Calculated properties

Crystal  Symmetry  Theory  Result
Y4RuIn3  P4/mmm  r2SCAN  mean Bader effective charge Q_B of Y 1.45 e; mean Bader effective charge Q_B of Ru -1.92 e; mean Bader effective charge Q_B of In -1.29 e
MoFeSi  F-43m  r2SCAN  mean Bader effective charge Q_B of Mo 0.76 e; mean Bader effective charge Q_B of Fe -0.65 e; mean Bader effective charge Q_B of Si -0.11 e